crystal	space group	case	theory	remark	result
Ba1 Nb1 O6 Pb1 Zr1	No. 129	-	PBE	-	DOS near EF (about ±0.4 eV) 0.277 states/eV per atom
O5 Sn1 W1	No. 25	at a pressure of 12 GPa	PBEsol	-	DOS near EF (about ±0.4 eV) 0.132 states/eV per atom
Cu1 Se4 V2	No. 227	-	LDA	not the ground state	DOS near EF (about ±0.4 eV) 0.820 states/eV per atom; DOS spin polarization near EF 67.41 %; largest on-site spin moment 1.321 μ_B
Ge1 In4 La3	No. 140	-	PBE+D3(BJ)	-	DOS near EF (about ±0.4 eV) 0.579 states/eV per atom
C1 N2 Nb1 Zr2	No. 8	Cm atomic arrangement with 67% mixed pairs	PBEsol	doubtful: the average over energy may be far from the value at the Fermi level itself, and can even change the other way	DOS near EF (about ±0.4 eV) 0.477 states/eV per atom
NaTaOH3	P-1	-	WC	-	DOS near EF (about ±0.4 eV) 0.123 states/eV per atom
TaNbW2S8	Cmmm	+4.5% shear strain between [001] and [100]	LDA	-	DOS near EF (about ±0.4 eV) 0.437 states/eV per atom; total energy per atom referenced to zero strain 8.644 meV per atom; shear component of the stress tensor 3.276 GPa
C5 Ge1 Sn6	No. 8	-	PBE	-	DOS near EF (about ±0.4 eV) 0.083 states/eV per atom
PbSi2	P3m1	-	PBEsol	-	DOS near EF (about ±0.4 eV) 0.190 states/eV per atom
Ag1 Ge2 Mg1 Ni2	No. 31	-	PBEsol	-	DOS near EF (about ±0.4 eV) 0.392 states/eV per atom
Ag1 Mg1 N1	No. 62	uniaxially strained by -0.8% along [100]	PBEsol	-	DOS near EF (about ±0.4 eV) 0.162 states/eV per atom; total energy per atom referenced to zero strain 0.167 meV per atom; uniaxial stress (+ tensile, − compressive) -0.539 GPa
platinum monogermanide	No. 198	-	rev-vdW-DF2	-	DOS near EF (about ±0.4 eV) 0.305 states/eV per atom
S8 V1 W3	No. 25	-	LDA	-	DOS near EF (about ±0.4 eV) 0.238 states/eV per atom
Mn3 O8 V1	No. 166	-	LDA	-	DOS near EF (about ±0.4 eV) 0.363 states/eV per atom; largest on-site spin moment 2.703 μ_B
Cr1 O4 W1	No. 65	uniaxially strained by +1.5% along [001]	PBE	-	DOS near EF (about ±0.4 eV) 0.206 states/eV per atom; largest on-site spin moment 2.708 μ_B; total energy per atom referenced to zero strain 1.535 meV per atom; uniaxial stress (+ tensile, − compressive) 2.982 GPa
ordered Zr0.5Ti0.5Nb2N3	No. 5	-	SCAN	-	DOS near EF (about ±0.4 eV) 0.355 states/eV per atom
α-AgF2	Pbca	-	LDA	-	DOS near EF (about ±0.4 eV) 0.541 states/eV per atom
B6 N5 P1	No. 8	biaxial ε∥ = -1.5%, (001) plane	rev-vdW-DF2	doubtful: a label or description may not fit the structure that was computed	DOS near EF (about ±0.4 eV) 0.122 states/eV per atom; total energy per atom referenced to zero strain 6.938 meV per atom; mean in-plane normal stress in the tension-positive convention -6.138 GPa
Cu1 Ir1 Ni2	No. 139	-	PBE	-	DOS near EF (about ±0.4 eV) 1.335 states/eV per atom; DOS spin polarization near EF -9.21 %; largest on-site spin moment 0.436 μ_B; relative energy E_rel (reference: Pmmm ordering) -6.631 meV per atom
Ta5NbN6	Cm	-3% uniaxial strain along [010], other dimensions held	PBE	doubtful	DOS near EF (about ±0.4 eV) 0.109 states/eV per atom
ordered PdSi0.25Ge0.75	No. 11	-	LDA	-	DOS near EF (about ±0.4 eV) 0.282 states/eV per atom
ordered W0.25Mo0.75Se0.25Te1.75	No. 6	biaxial ε∥ = +2.4%, (001) plane	vdW-DF2	-	DOS near EF (about ±0.4 eV) 0.404 states/eV per atom
Sb1 Se4 V1	No. 194	biaxial ε∥ = -1.2%, (0001) plane	PBE+D3(BJ)	-	DOS near EF (about ±0.4 eV) 0.623 states/eV per atom; DOS spin polarization near EF 35.76 %; largest on-site spin moment 1.129 μ_B; total energy per atom referenced to zero strain 2.081 meV per atom; mean in-plane normal stress in the tension-positive convention -1.078 GPa
MnCo2NiAl4	Pmmm	P4/mmm order	PBEsol	-	DOS near EF (about ±0.4 eV) 0.557 states/eV per atom; DOS spin polarization near EF -24.22 %; largest on-site spin moment 1.362 μ_B; relative energy E_rel (reference: Pmmm ordering) 9.955 meV per atom